DFT results

compound & space group & system & theory & remark & work function [eV] \\
\hline
Fe3 Ni1 Pt2(110) slab & P4/mmm, tetragonal & t_film = 7.5 Å & r²SCAN & - & 4.8 \\
Ag4 Pd3(010) slab & Immm, orthorhombic & t_film = 7.9 Å & HSE06 & doubtful & 4.5 \\